Q: What does DFT-HSE06 give for Be on B's site next to a vacancy of N in BN (F-43m) (charge +1, spin 1/2, about C3v symmetry, nucleus: B with 4 N at 1.55 to 1.57 Å, 2.57 Å from the atom with the most spin, mean of 3 alike, the lower in isotropic coupling's size of 2 such) (remark: the sign means little, as η is near 1)?
A: The e²qQ/h for ¹¹B is 0.33 MHz and the quadrupolar asymmetry parameter η$_{Q}$ is 0.93.